DFT results

compound; case; method; ¹¹B Fermi contact term A_iso [MHz]; A_dip(¹¹B) (A∥ = A_iso + 2A_dip) [MHz]; CQ(¹¹B) [MHz]; Voronoi spin population of the atom [electrons]
zincblende boron nitride; N interstitial (N_{i}), charge 0, spin 1/2, about D2 symmetry, nucleus: B with 4 N at 1.54 to 1.58 Å, 2.5 Å from the atom with the most spin, mean of 4 alike; DD-PBE0 on HSE06 geometries; 0.57; 0.92; -0.26; 0.000